Computed values

formula  theory  result
adsorbed CH on Ni/Si-terminated NiSi(111)  rev-vdW-DF2  nearest surface Si distance from adsorbate C 1.97 Å; nearest surface Ni distance from adsorbate C 2.30 Å; internal C-H bond length of the adsorbate 1.10 Å
CCHCHC–MoSi2(110) adsorption system (tetragonal substrate, molybdenum/silicon surface termination)  rev-vdW-DF2  nearest surface Si distance from adsorbate C 1.79 Å; nearest surface Mo distance from adsorbate C 2.37 Å; longest C-C bond length in the adsorbate 1.45 Å; internal C-H bond length of the adsorbate 1.09 Å
C2 adsorbed on Si-terminated TiSi2(111) (Strukturbericht C54)  rev-vdW-DF2  nearest surface Si distance from adsorbate C 1.92 Å; nearest surface Ti distance from adsorbate C 2.14 Å; C-C bond length of the adsorbed species 1.42 Å
CH2NH* on Si-terminated NiSi2(111)  rev-vdW-DF2  nearest surface Si distance from adsorbate C 1.99 Å; nearest surface Si distance from adsorbate N 1.77 Å; longest intra-adsorbate C-H bond length 1.11 Å; internal C-N bond length of the adsorbate 1.47 Å; internal N-H bond length of the adsorbate 1.02 Å